{"formula": "BaLa2Cr2TiO9", "sg": "Cmmm", "case": "(110) surface, ending in half a plane of BaO over CrO2, from the bulk band edges", "xc": "r2SCAN+U", "electron affinity [eV]": 1.15}
{"formula": "Ti4Fe3CaO12", "sg": "Im-3", "case": "(211) slab, terminated by O over O and O, from the bulk band edges", "xc": "DFT-HSE06", "electron affinity [eV]": 4.29}